Computed values

According to r2SCAN-L, ZrNi2SiGe in I4mm (3 + 3 superlattice) has a density of states within about 0.4 eV of the Fermi level of 0.630 states/eV per atom. According to HSE12s, LaYIr2AlGa2 in Cm (1 + 1 superlattice) has a density of states within about 0.4 eV of the Fermi level of 0.422 states/eV per atom. At the optB88-vdW level, ordered BaMg₀.₇₅Cd₀.₂₅ in No. 229 shows a density of states within about 0.4 eV of the Fermi level of 0.960 states/eV per atom. According to r2SCAN+rVV10, MnCu₅ in No. 38 (remark: not the ground state) has a density of states within about 0.4 eV of the Fermi level of 0.389 states/eV per atom, a spin polarisation near the Fermi level of -22.59 % and a largest spin moment on one atom of 3.959 μB. According to WC, Co₂Zn₂SnGe in No. 38 ((1+1) SL) has a density of states within about 0.4 eV of the Fermi level of 0.621 states/eV per atom. At the r2SCAN meta-GGA level, ordered Mo₁.₅W₁.₅Ge in No. 148 ((2+2) SL) shows a density of states within about 0.4 eV of the Fermi level of 0.458 states/eV per atom. At the r2SCAN meta-GGA level, Ti₃Sn in No. 221 shows a density of states within about 0.4 eV of the Fermi level of 1.344 states/eV per atom. At the DFT (PBEsol) level, Sc4CoZnGa2 in R-3m shows a density of states within about 0.4 eV of the Fermi level of 0.569 states/eV per atom, a spin polarisation near the Fermi level of 3.61 % and a largest spin moment on one atom of 0.884 μB.